Calculations on LiBiCl4 in C2/m with PBE+D3(BJ) yield a mean distance between the chlorine site and the 3 closest atoms of 2.674 Å.

With PBE+D3(BJ), we obtain for ScAgCl4 in P2/m a mean distance between the chlorine site and the 3 closest atoms of 2.633 Å.